{"formula": "intermetallic MnFe3Ni8", "sg": "Fmmm", "case": "+4.5% shear strain between [001] and [010]", "xc": "MEAM (force field)", "strain energy [meV per atom]": 6.521, "shear stress component [GPa]": 4.093}
{"formula": "C14H18Au2Cl4N2", "sg": "C2/m", "case": "+0.75% biaxial strain in the (001) plane", "xc": "PET-OMat-S+D3(BJ) (machine-learned potential)", "strain energy [meV per atom]": 0.149, "mean in-plane stress σ∥ (positive = tensile) [GPa]": 0.259}
{"formula": "intermetallic Ta6Al7", "sg": "R-3m", "case": "-1% uniaxial strain along [11-20]", "xc": "EAM (force field)", "strain energy [meV per atom]": 0.534, "applied uniaxial stress (σ > 0 for tension) [GPa]": -0.967}
{"formula": "HfPd4Al3", "sg": "R-3m", "case": "-2% biaxial strain in the (0001) plane", "xc": "PET-OMAD-S (machine-learned potential)", "strain energy [meV per atom]": 6.949, "mean in-plane stress σ∥ (positive = tensile) [GPa]": -3.673}
{"formula": "intermetallic TiCo5", "sg": "F-43m", "case": "+0.75% biaxial strain in the (001) plane", "xc": "DFT (LDA)", "strain energy [meV per atom]": 1.385, "mean in-plane stress σ∥ (positive = tensile) [GPa]": 2.612}
{"formula": "ordered MgSe0.5S0.5", "sg": "P-4m2", "case": "-2% uniaxial strain along [100]", "xc": "DFT-r2SCAN", "strain energy [meV per atom]": 1.764, "applied uniaxial stress (σ > 0 for tension) [GPa]": -1.157}
{"formula": "tungstenite (WS2)", "sg": "P63/mmc", "case": "+3.6% shear strain between [1-100] and [0001]", "xc": "r2SCAN+D3(BJ)", "strain energy [meV per atom]": 1.184, "shear stress component [GPa]": 0.558}
{"formula": "ordered InSb0.5As0.5", "sg": "P-4m2", "case": "+1% uniaxial strain along [110]", "xc": "SevenNet-l3i5+D3(BJ) (machine-learned potential)", "strain energy [meV per atom]": 0.306, "applied uniaxial stress (σ > 0 for tension) [GPa]": 0.316}
{"formula": "GaBP2", "sg": "P3m1", "case": "-1.6% biaxial strain in the (11-20) plane", "xc": "DFT-PBEsol", "strain energy [meV per atom]": 6.158, "mean in-plane stress σ∥ (positive = tensile) [GPa]": -4.143}
{"formula": "intermetallic MnNi5Fe2", "sg": "I4/mmm", "case": "-2% biaxial strain in the (001) plane", "xc": "MACE-MPA-0 (machine-learned potential)", "strain energy [meV per atom]": 8.273, "mean in-plane stress σ∥ (positive = tensile) [GPa]": -6.016}
{"formula": "keatite (SiO2)", "sg": "P43212", "case": "+1.2% shear strain between [001] and [110]", "xc": "PET-OMat-S (machine-learned potential)", "strain energy [meV per atom]": 0.159, "shear stress component [GPa]": 0.331}
{"formula": "intermetallic Pd5Zn3", "sg": "Cmmm", "case": "+3% biaxial strain in the (010) plane, other dimensions held", "xc": "PET-MAD-S 1.6 (machine-learned potential)", "strain energy [meV per atom]": 22.70, "mean in-plane stress σ∥ (positive = tensile) [GPa]": 7.878}
{"formula": "chromium hafnium tantalum carbide (Cr3Hf2Ta3C8)", "sg": "P2/m", "case": "+1.5% uniaxial strain along [001]", "xc": "PET-OMat-S (machine-learned potential)", "strain energy [meV per atom]": 2.377, "applied uniaxial stress (σ > 0 for tension) [GPa]": 4.798}
{"formula": "calcium iridium arsenide (Ca2Ir3As4)", "sg": "P4mm", "case": "+1.5% uniaxial strain along [001]", "xc": "TM", "strain energy [meV per atom]": 1.420, "applied uniaxial stress (σ > 0 for tension) [GPa]": 1.568}
{"formula": "RbTaP2O8", "sg": "C2/m", "case": "+1% uniaxial strain along [001]", "xc": "DFT-r2SCAN", "strain energy [meV per atom]": -0.030, "applied uniaxial stress (σ > 0 for tension) [GPa]": 0.326}
{"formula": "Pb3CdSe2Te2", "sg": "R-3m", "case": "+1.5% biaxial strain in the (11-20) plane", "xc": "GFN1-xTB (tight binding)", "strain energy [meV per atom]": 3.579, "mean in-plane stress σ∥ (positive = tensile) [GPa]": 1.340}